DFT results

Q: What does rVV10 give for CdI2-type nickel dioxide (remark: doubtful: it relaxed to a cell whose proportions differ from the given one's by over 8%)?
A: The average electron effective mass is 0.74 m0.

Q: What does LDA (VWN) give for Sr2TeI2 in R-3m?
A: The average electron effective mass is 0.64 m0.